pristine Co(0001), surface Co atom (bonded to 9 Co, and to 2 C and Co of the adsorbate; 0.3 Å above the adsorbate-free surface's top heavy atom) beside reacted CoCp2 (split into C10H8Co (on Co) and 2 × H (on Co)), coverage 1.19 × 10¹⁴ cm⁻² / r²SCAN+rVV10 (remark: other products may be lower) / smallest bond length d(Co–Co) 2.46 Å / longest Co–Co bond 2.58 Å / r(Co_surf–C_ads) 2.36 Å / length of the Co–Co bond to the adsorbate 2.90 Å